DFT results

| crystal | space group | method | remark | formation enthalpy [eV atom⁻¹] | expt. |
|---|---|---|---|---|---|
| hR6-calcium disilicide | - | MACE-MPA-0 (machine-learned potential) | - | -0.39 | formation enthalpy = -151 kJ/mol (C12, 298 K) |
| Ba3FeN3 | P63/m | MACE-MPA-0 (machine-learned potential) | - | -0.60 | - |
| Nb1 O8 Ti1 V2 | Cmm2, No. 35 | PBE | doubtful: it includes the strain energy of another functional's geometry | -2.74 | - |
| Sr2TiRuO6 | I4/m | MACE-MPA-0 (machine-learned potential) | - | -2.62 | - |
| YRu2P2 | I4/mmm | SevenNet-l3i5 (machine-learned potential) | - | -1.05 | - |
| Ag1 K2 Te4 V1 | Fddd, No. 70 | TPSS | doubtful: it includes the strain energy of another functional's geometry | -0.55 | - |
| B20 nickel monosilicide | - | PBE | - | -0.41 | NiSi (Pnma): formation enthalpy = -89.6 kJ/mol (298 K) |
| marcasite-type RuP2 | Pnnm | AM05 | - | -0.69 | - |